When the gas-phase dissociation Ni(C2Me2)(CO)3 → Ni(CO)3 + MeC≡CMe (C2Me2: 2-butyne) is calculated with B2GP-PLYP-D3(BJ)//ωB97X-D3(BJ) (remark: not checked against measurements), the ΔE_diss(0 K) is 1.04 eV.
We ran HSE06 on r²SCAN geometries on an O atom (bonded to 2 In and 2 Zn; 3.59 Å from the defect) at interstitial H (charge +1; as a hydroxyl; nearest metals Zn at 2.3 Å, Ga at 2.5 Å, In at 2.6 Å, Zn at 2.8 Å and In at 2.9 Å) in reduced-density amorphous InGaZnO4 (ρ = 5.53 g cm⁻³) (remark: such values missed their lab check; a learned potential made the glass) and found that its ¹⁷O quadrupole coupling constant (C_Q) is 3.72 MHz.